According to rev-vdW-DF2//r2SCAN+rVV10, the reaction GeH3C4H9(g) → GeH2C4H9* + H* (dissociative adsorption; GeH2C4H9 goes to the Si adatom and H to the Si rest atom) at an adatom and the nearest rest atom (bare Si and bare Si) on clean adatom-covered Si(111)-(2×2) surface (slab model with a 1.54 nm² lateral cell) (remark: not checked against measurements) has an adsorption energy before reaction (negative if bound) of -0.54 eV and a reaction energy (from the separated reactants to the product) of -2.01 eV.
At the ωB97X-D3(BJ) level, the PtF6 + CH3OH → Pt(CH3O)F5 + HF TS (protolysis, gas phase) (triplet PES, step 2/2) shows a magnitude of the imaginary frequency of 135 cm-1, a total Hirshfeld charge on the first reactant's atoms of -0.27 e and a net spin population on the first reactant's atoms of 0.99.
At the r2SCAN with half a core hole level, an O atom (neighbours Ga at 1.96 Å (which has 5 O), Zn at 2.00 Å (4 O), In at 2.06 Å (4 O)) in amorphous mixed oxide of indium, gallium and zinc in the atomic proportions 1:1:2 (sample 8, generated by quenching, no defect introduced, smeared by 1 eV, energy axis anchored to the peak position measured for ZnO) (remark: such values missed their lab check; a learned potential made the glass) shows an onset of the O K-edge absorption (where the cross-section reaches 0.25 Mb) of 530.66 eV, a centroid of the O K-edge absorption (over 528 to 548 eV) of 538.69 eV, a peak energy of the O K-edge absorption (1st of 3 peaks) of 534.3 eV, a peak energy of the O K-edge absorption (2nd of 3 peaks) of 539.5 eV and a peak energy of the O K-edge absorption (3rd of 3 peaks) of 546.4 eV.
According to transition-state theory with Eckart tunneling on ωB97M-V//ωB97X-D3(BJ), the gas-phase protolysis MoO2(acac)2 + N2H4 → MoO2(NH2NH)(acac) + Hacac (Hacac: acetylacetone (enol), acac: acetylacetonate) (remark: this method missed its lab check on rates) has a log10 of the rate constant in cm³ molecule⁻¹ s⁻¹ (100 °C, high-pressure limit) of -17.0, a log10 of the rate constant in cm³ molecule⁻¹ s⁻¹ (200 °C, high-pressure limit) of -16.5, a log10 of the rate constant in cm³ molecule⁻¹ s⁻¹ (300 °C, high-pressure limit) of -16.2 and a log10 of the rate constant in cm³ molecule⁻¹ s⁻¹ (400 °C, high-pressure limit) of -15.9.
At the LAK on r2SCAN geometries level, an O atom (bonded to 2 In and 1 Zn; to 3 In and 1 Zn without the defect; 2.76 Å from the defect) at an O vacancy with one H 3.2 Å away (charge -1; as H on metal; the missing O was bonded to 1 In, 1 Ga and 1 Zn; the metals nearest to the vacant site are In at 1.7 Å, In at 2.0 Å, In at 2.3 Å, Zn at 2.3 Å and Zn at 3.7 Å) in amorphous In-Ga-Zn oxide (In:Ga:Zn = 5:1:6) (remark: such values missed their lab check; a learned potential made the glass; the structure isn't a minimum in HSE06; metals trap two of the electrons, and in HSE06 such forms are almost never as stable as charge +1) shows a quadrupole coupling C_Q of ¹⁷O of 4.16 MHz.
At the r2SCAN ΔSCF on r2SCAN+rVV10 geometries level, a C atom (in C4H12N2Sb; bonded to 3 H and N; one of 4 alike) of the adsorbed product of the step N-H* + Sb(NMe2)3 → N-Sb(NMe2)2* + HNMe2 on β-Si3N4(0001) (6.0 NH2/nm², 6.0 NH/nm²) (adsorbed at an areal density of 0.67/nm²) (remark: not checked against measurements; the product may have lower forms; less sure, as electrons probably drifted into a level that the hole pulls down) shows a core-level C 1s binding-energy shift (relative to C bonded to 3 H and N in gaseous Sb(NMe2)3) of -1.17 eV and a final-state (screening) part of the C 1s shift (relative to C bonded to 3 H and N in gaseous Sb(NMe2)3) of -0.88 eV.
According to r2SCAN with HSE06 band edges + a polaron self-interaction correction, the point defect Cu_{Zn} in zinc blende ZnS (F-43m, #216) (remark: this method missed its lab check on levels) has a zero phonon line (electron capture at charge 0) of 1.86 eV, a relaxation energy (electron capture at charge 0) of 0.24 eV, a mean phonon energy (electron capture at charge 0) of 26 meV, a lower bound on the Huang Rhys factor (electron capture at charge 0) of 9.5, a classical barrier to nonradiative capture (electron capture at charge 0) of 2.66 eV and an emission width at 300 K (electron capture at charge 0) of 0.28 eV.
According to HSE06 on r2SCAN geometries, an O atom (bonded to 4 In; 3.60 Å from the defect) at an O vacancy holding two H (charge +2; as one H on metal and a hydroxyl; the missing O was bonded to 4 In; nearest metals In at 1.9 Å, In at 2.4 Å, In at 2.5 Å, In at 2.9 Å and Zn at 3.5 Å) in non-crystalline In-Zn oxide of metal composition In:Zn = 2:1 (remark: such values missed their lab check; a learned potential made the glass) has a quadrupole coupling C_Q of ¹⁷O of -1.70 MHz.
At the optB88-vdW//rev-vdW-DF2 level, the reaction Zr(MeCp)* + H* → Zr* + MeCpH* on Si-terminated ZrSi2(021) (axes c < a < b) (MeCpH: 1-methylcyclopentadiene) (remark: this method puts whole depositions too far uphill) shows a reaction energy (each species adsorbed separately) of 2.03 eV.
According to DFT-HSE06, Hf on La's site next to Zr on La's site in hexagonal La2O3 (P-3m1) (charge +1, spin 1/2, about Cs symmetry, nucleus: O with 1 Zr at 2.07 Å and 3 La at 2.40 to 2.44 Å, 2.07 Å from the atom with the most spin, mean of 2 alike) (remark: this charge is never the stable one; the sign means little, as η is near 1) has a quadrupole coupling eQVzz/h of ¹⁷O of -0.62 MHz and a field-gradient asymmetry η of 0.93.
According to HSE06 (partly with r2SCAN force constants) + T-matrix and Boltzmann transport, vanadium replacing Zn in GaInZnO4 (R3m, #160) (ordered approximant, net defect charge +3 e, 1×10²⁶ defects/m³, e-ph scattering omitted) (remark: the same calculation in r2SCAN missed its lab check on dopants that give free carriers; the defect's scattering is probably a little low; the real, disordered material conducts heat much less well) has a mean phonon-defect scattering rate (0.5 THz) of 0.070 ns⁻¹ and a mean phonon-defect scattering rate (1 THz) of 1.6 ns⁻¹.
At the rev-vdW-DF2 level, Ni(CH3N(CH2)CH2CH2N(CH3)CH3)Cl2* → NiCl2* + CH3N(CH2)CH2CH2N(CH3)CH3* on the Al-terminated NiAl(100) surface shows a Ni-N distance in the transition state (breaking bond) of 3.78 Å, a magnitude of the transition state's imaginary frequency (rigid slab) of 274 cm-1, a net Bader charge on the adsorbate in the transition state of -3.39 e and a zero-point correction to the forward barrier of -0.10 eV.
At the level of a collision-limit estimate on ωB97M-V//PBE0-D3(BJ), the gas-phase reaction TiPhCl3 → TiCl3 + Ph (remark: not checked against measurements; unsure, as CCSD(T) disagrees) shows a log10 of an upper bound on the high-pressure rate constant in s⁻¹ (300 °C) of -2.9 and a log10 of an upper bound on the high-pressure rate constant in s⁻¹ (400 °C) of 0.3.
According to RPBE on r2SCAN geometries, an extra B atom in amorphous MoN (relaxed from the largest voids, mean over sites) (remark: the same calculation in r2SCAN missed its lab check; a learned potential made the glass; single hops understate the barrier to diffusion) has a barrier of the easiest single hop of 1.02 eV and a solution energy at the easiest hop's saddle (against bulk B) of 0.84 eV.
According to ωB97M-V/SMD//B3LYP-D4, the second transition state in the aqueous cleavage of the Si-N bond of Si(NH2)(OH)2-NHSiH3 (a cluster model of silicon nitride) by H2F3⁻ (3 further explicit waters, etchant at 1 mol/L, associative path; at this point: H transfer) has a Si-N Wiberg bond order (bond to the leaving group) of 0.58, an intrinsic atomic orbital charge on the central Si of 1.87 e and an intrinsic atomic orbital charge on the leaving N of -1.06 e.
At the rev-vdW-DF2//r2SCAN+rVV10 level, 4H-SiC(11-20) dosed from the pristine state to 0.9 adsorbed HF per nm² (periodic surface cell, 1.07 nm² in area) (remark: r2SCAN+rVV10 missed its lab check on level shifts) shows a shift of the vacuum level from the unmodified surface (against the potential deep in the slab) of 0.04 eV.